Q: What does r2SCAN+rVV10 give for an inhibitor layer of iodoethane (bound by EtI → C2H5* + I*) on clean Mo(110) (0.7 molecules per nm² in a 1.54 nm² surface cell)?
A: The fraction of the surface shadowed by the molecules' van der Waals spheres is 0.20, the diameter of the largest opening between the molecules is 9.3 Å and the mean thickness of the molecular layer, from the surface to each molecule's top atom is 3.2 Å.